At the r2SCAN+D3(BJ) level, Rh substituting for W in 2H-WSe2 in P63/mmc (1 in 8) shows a ΔE_sub of 2.4 eV.

According to PET-OMat-S (machine-learned potential), Rh_Ru in modified-fluorite O2Ru (1 in 8) has a ΔE_sub of 0.5 eV.

According to r2SCAN, Sb_Sn (next to 2 Ge and 2 Sn) in Ge4SiSn3 in Pmm2, orthorhombic (1 in 12) has a ΔE_sub of 0.5 eV.

According to r2SCAN, N_C (next to 3 Nb and 2 Ta) in C2NbTa in P-6m2, hexagonal (1 in 16) has a ΔE_sub of -1.1 eV.

At the AM05 level, Se_O (site 1 of 4) in GeO4Sr2 in P21/c, monoclinic (1 in 16) (remark: doubtful: it includes the strain energy of another functional's geometry) shows a ΔE_sub of 3.3 eV.

At the LDA level, Au_Cu (site 2 of 2) in Cu3Zn in I4/mmm, tetragonal (1 in 24) (remark: doubtful: it includes the strain energy of another functional's geometry) shows a ΔE_sub of 0.0 eV.

At the PBEsol level, P substituting for Sn (next to 2 Ge and 2 Sn) in SnGe3 in P-1 (1 in 8) (remark: doubtful) shows a ΔE_sub of 0.1 eV.

At the r2SCAN-L level, Rh_Co in CoIr2Mo in Cmcm, orthorhombic (1 in 8) (remark: doubtful: it includes the strain energy of another functional's geometry) shows a ΔE_sub of -0.2 eV.